First-principles data

reaction Ru(EtCp)(dmpd)* + O* → Ru(dmpd)* + cyclo[C(CH2CH3)(O)CHCHCHCH]* on Ru(0001), dmpd: 2,4-dimethylpentadienyl | harmonic transition-state theory on optB88-vdW//rev-vdW-DF2 (remark: the same calculation in rev-vdW-DF2 missed its lab check on barriers; a lower path, on which other bonds change too, may exist; only an estimate, as no saddle converged) | 300 °C reverse rate constant per site at unit coverages, log10(k/s⁻¹) -12.0
MoF6(a) → MoF5(a) + F(a) on the Mo(110) facet | harmonic transition-state theory on optB88-vdW//rev-vdW-DF2 (remark: the same calculation in rev-vdW-DF2 missed its lab check on barriers; the saddle is mainly another motion than the bond's breaking) | 300 °C reverse rate constant per site at unit coverages, log10(k/s⁻¹) -7.3 | log10 of the reaction probability per gas-surface collision at 300 °C 0.0